According to RPBE on r²SCAN geometries, one impact of a neutral 25 eV Ar atom on rearranged form of bare β-Si3N4(0001) (incident along the normal, on a line that passes 1.78 Å from N 0.8 Å below the top and 0.46 Å from Si 1.9 Å below the top, slab at 0 K, at the moment of the greatest force on the projectile) (remark: not checked against measurements; one trajectory, not a mean) has a potential energy referenced to the undisturbed surface and a distant projectile of 15.00 eV.
According to PBEsol on r²SCAN geometries, one impact of a neutral 75 eV Ar atom on pristine molybdenum (110) surface (normally incident on a substrate at 0 K, aimed 0.1 Å off the outermost molybdenum atom, along a line 0.10 Å from top-layer molybdenum and 1.47 Å from molybdenum 2.1 Å beneath the top, when the projectile experiences its largest force) (remark: not checked against measurements; one trajectory, not a mean) has a potential energy referenced to the undisturbed surface and a distant projectile of 52.87 eV.
At the PBEsol on r²SCAN geometries level, one impact of a neutral 25 eV He atom on monoclinic HfO2(-111) after fluorination to a coverage of 18.3 F/nm² (normal incidence at 0 K, aimed 0.1 Å off the highest Hf, the path missing an F 1.8 Å above the top by 0.54 Å and a top-level Hf by 0.10 Å, when the force on the projectile is largest) (remark: not checked against measurements; one trajectory, not a mean) shows a potential energy referenced to the undisturbed surface and a distant projectile of 13.70 eV.
According to r²SCAN+rVV10 on r²SCAN geometries, one impact of a neutral 5 eV Cl atom on amorphous SiO2 with 1.4 free OH per nm² (incident along the normal, aimed at a point 0.1 Å from the highest Si atom, on a line that passes 1.28 Å from O at the top and 1.96 Å from H 0.1 Å above the top, slab at 0 K, at the moment of the greatest force on the projectile) (remark: not checked against measurements; one trajectory, not a mean; a learned potential made the glass) has a potential energy referenced to the undisturbed surface and a distant projectile of 2.39 eV.
According to r2SCAN, one impact of a neutral 75 eV Ar atom on (2×1)-reconstructed silicon (100) surface with one chlorine atom bonded to each dimer atom (impinging along the normal 0.1 Å from the top atom (Cl), path 0.10 Å from Cl raised 1.9 Å above the top and 0.67 Å from Si at the top, 0 K substrate, snapshot at maximum force on the projectile) (remark: not checked against measurements; one trajectory, not a mean) has a potential energy referenced to the undisturbed surface and a distant projectile of 38.68 eV.